Calculated properties

| Formula | Space group | Case | Functional | Formation energy [eV/atom] | observed |
|---|---|---|---|---|---|
| Zr6AuIn | F4132 | - | r2SCAN | -0.34 | - |
| HgPdTe | Pnma | - | r2SCAN | -0.16 | - |
| NOF3 | R3m | - | r²SCAN+rVV10 | -0.59 | - |
| Pd4Be7Si | P-3m1 | - | r2SCAN | -0.40 | - |
| LiMo2N3 | P63/mcm | - | r2SCAN | -0.78 | - |
| ZnSe | - | - | HSE06 | -0.88 | formation enthalpy = -163 kJ/mol |
| BaTe2O6 | Cmcm | - | r²SCAN+rVV10 | -1.78 | - |
| TlGeS | P-3m1 | - | r²SCAN+rVV10 | -0.28 | - |
| B2 VRu | Pm-3m | - | r2SCAN | -0.31 | - |
| AlN | P3m1 | NM calculation | r2SCAN | -1.57 | AlN (hexagonal, P63mc): formation enthalpy = -318 kJ/mol (298 K) |
| ordered In0.5Ga0.5N | Pna21 | - | r²SCAN+rVV10 | -0.42 | - |
| Sc2Al4C3O3 | P-6m2 | - | r²SCAN+rVV10 | -1.79 | - |
| spinel Y2ZnS4 | - | - | r²SCAN+rVV10 | -1.95 | - |
| InMoS2 | R-3m | - | r²SCAN+rVV10 | -0.71 | - |
| SrAg2Si2 | I4/mmm | - | r2SCAN | -0.31 | - |
| PbTi3O7 | P21/m | - | r²SCANh | -3.01 | - |
| KAlH4 | Pnma | - | r²SCAN+rVV10 | -0.28 | formation enthalpy = -183.7 kJ/mol (single crystal, 298 K) |
| Be2Si5N8 | P-42m | - | r2SCAN | -1.24 | - |
| Ti6W3Hg | R3m | - | r²SCAN+rVV10 | 0.04 | - |
| TiMoRe2 | R3m | - | r2SCAN | -0.31 | - |
| Sn2OIF | P21/c | - | r2SCAN | -1.39 | - |
| MnOs3 | P63/mmc | - | r2SCAN | 0.04 | - |
| ordered Hg0.5Cd0.5S | P-4m2 | - | r²SCAN+rVV10 | -0.49 | - |
| Na2WOF6 | Cm | - | r²SCAN+U+rVV10 | -2.85 | - |
| zinc blende MgTe | - | - | HSE06+D3 | -0.97 | MgTe (phase not stated): formation enthalpy = -50 kcal/mol (298 K) |
| NaMgN | P4/nmm | - | r2SCAN | -0.45 | - |
| Ba3TiO5 | Amm2 | - | r2SCAN | -3.15 | - |
| ZnGa4Se5 | Cmcm | - | HSE06+D3 | -0.63 | - |
| Ag3Au3In | Imm2 | - | r2SCAN | -0.08 | - |
| Nb3Sb | Pm-3n | - | PBEsol | -0.34 | - |
| Hf4Be4AlGe3 | P-6m2 | - | PBEsol | -0.51 | - |
| ZnGa2SnN4 | P-42m | - | r2SCAN | -0.35 | - |